Simulation summary

## L12 Fe₃Ge, Co dopant on a Fe site, sublattice concentration 1/24
DFT (PBEsol) results
density of states within about 0.4 eV of the Fermi energy: 0.923 states/eV per atom
spin polarization near the Fermi level: -50.51 %
total spin moment per cell: 48.59 μB
max. atomic spin moment ms: 2.188 μB

## Ti₅Cu₂Al₃ in P1̄, triclinic, neutral Cu on the Ti site (next to 8 Al and 4 Ti), 30-atom supercell
DFT (r2SCAN) results
mean radial displacement of the defect's first coordination shell (positive outward): -0.031 Å
maximum atomic displacement in the host lattice: 0.113 Å